{"compound": "Sr₃SnS₄", "space_group": "No. 139", "system": "(001) surface, SrSnS₂-terminated, with Sr₂S₂ beneath, from the bulk band edges", "method": "HSE06", "ionization potential [eV]": 4.15}
{"compound": "Ca₄HfN₄", "space_group": "No. 2", "system": "(2-21) surface, Ca₄HfN₄-terminated, with Ca₄HfN₄ beneath", "method": "r2SCAN", "calculated surface electronic gap [eV]": 0.72}
{"compound": "CaₓCr₁₋ₓO (x = 0.625)", "space_group": "No. 225", "system": "random-alloy phase", "method": "r2SCAN", "remark": "The cell didn't keep the structure that is given, since it was strained by 5%, so its values are those of a distorted form", "average magnitude of the local Cr spin moment (atomic spheres) [μB]": 2.98}
{"compound": "C₈H₁₃CdCl₂N₅O₄", "space_group": "No. 2", "system": "V_{Cl}, lattice site 2i, frac. coords [0.49, 0.65, 0.1]", "method": "r²SCAN+rVV10 with HSE06 band edges", "zero-phonon transition energy for hole capture by the q = -1 defect [eV]": 2.63, "relaxation energy for hole capture in charge state -1 [eV]": 1.27, "average phonon energy for hole capture in charge state -1 [meV]": 44, "classical barrier ΔEb for non-radiative hole capture in the -1 charge state [eV]": 0.37, "PL peak position for radiative hole capture by the -1 charge state [eV]": 1.37, "free-to-bound emission linewidth at room temperature (hole capture in charge state -1) [eV]": 0.67}
{"compound": "Sr₂Zr₇O₁₆", "space_group": "No. 148", "system": "V_{Sr}, in the growth regime where the defect forms most readily", "method": "r²SCAN with HSE06 band edges", "remark": "further charges may be stable", "defect formation energy E^f for a mid-gap Fermi level [eV]": 0.60}
{"compound": "C7H8BNO2", "space_group": "P212121", "system": "(010) surface, ending in H (out of H2N) over 2 H (out of H2O), C (out of CH), C2H (out of C3H2), O, CH (out of C3H2), H (out of CH), 2 C, B, H, O (out of H2O), HN (out of H2N) and C", "method": "r²SCAN+rVV10", "shift of the outer H atoms toward the vacuum, relative to the slab midplane [angstrom]": 0.02}
{"compound": "GeSb₄Te₆S", "space_group": "No. 164", "system": "(0001) surface, Te-terminated, with Sb and Te beneath and, on the other side, Te-terminated, with Sb and S beneath", "method": "r²SCAN+rVV10", "mean surface excess energy per unit area [J m-2]": 0.16, "cleavage energy Ecl [meV/Å²]": 20.3, "average tensile surface stress (τ11 + τ22)/2 [N/m]": 0.1}
{"compound": "K3AlP2", "space_group": "P-1", "system": "S on P's site, site 2i at 0.41 0.41 0.96, in the growth that favours it most", "method": "r²SCAN+rVV10 with HSE06 band edges", "remark": "further charges may be stable", "defect formation energy ΔHD,q (q = +1, EF = EV) [eV]": -0.40, "defect formation energy ΔHD,q (q = 0, EF = EV) [eV]": 0.85, "defect formation energy ΔHD,q (q = -1, EF = EV) [eV]": 2.58}